DFT results

Formula, Space group, System, Method, Remark, Result
orthorhombic K2VCl3F, Immm, -, DFT-PBEsol, not the ground state, magnetic moment 0.43 μB/atom
orthorhombic V2TiWS8, Pmm2, -, r2SCAN+D3(BJ), without LO-TO splitting, highest Γ-point phonon frequency 431 cm-1
hexagonal TiNiCuAl, P-6m2, -, DFT-PBEsol, -, bulk modulus B0 157 GPa
triclinic Li4Si2SeS5, P1, -, DFT-PBEsol, -, S-wave velocity of the polycrystalline material 2.597 km/s; elastic Debye temperature θD 320.1 K
NiAuIn2, P-3m1, -, PET-OMat-S (machine-learned potential), -, wavenumber of the lowest-lying optical phonon at the Brillouin zone centre (negative if imaginary) 91.47 cm-1
tetragonal HfMo5, P4/mmm, -, PBEsol+DMFT, -, largest persistent d-electron local moment in the paramagnet 0.089 Bohr magnetons; largest instantaneous d-shell moment m_inst 1.760 Bohr magnetons; mass enhancement m*/m 1.093
Rb2MgCl4, I4/mmm, -, DFT-r2SCAN, -, mean atomic volume 28.9 Å^3/atom
orthorhombic Cs2AgTaSe4, Fddd, -1% uniaxial deformation along [010], DFT-PBEsol, -, mean atomic volume 34.0 Å^3/atom
rhombohedral CdHgTe2, R3m, -, DFT-r2SCAN, -, wavenumber of the lowest-lying optical phonon at the Brillouin zone centre (negative if imaginary) 18.20 cm-1
monoclinic CoAgTe4, P2/m, -, SevenNet-l3i5 (machine-learned potential), -, wavenumber of the lowest-lying optical phonon at the Brillouin zone centre (negative if imaginary) 44.23 cm-1
InGa2Al2P5, I-4m2, -, PET-OMat-S (machine-learned potential), -, bulk modulus B0 75 GPa
double perovskite MgLa2GeO6, -, at 15 GPa, PBE0, -, mean atomic volume 10.8 Å^3/atom
ScRuCoP2, I-4m2, -, DFT-PBEsol, -, heat of formation -1.03 eV per atom
tetragonal In5AsSb4, I-4m2, -, vdW-DF3-opt1, -, calculated energy band gap 0.00 eV
Zn5MgS6, C2/m, -, SevenNet-0 (machine-learned potential), -, GH 31.68 GPa; E_VRH 83.99 GPa; ν_VRH 0.326; polycrystalline P-wave velocity 5.245 km/s; S-wave velocity of the polycrystalline material 2.667 km/s; elastic Debye temperature θD 346.8 K
orthorhombic TiNiGe, Pnma, -, WC, -, calculated energy band gap 0.00 eV